Computed values

Calculations on tetragonal SnRu4Hf2Si [P4/mmm, no. 123] with r2SCAN yield a calculated minimum vertical gap between the valence and conduction bands of 0.09 eV.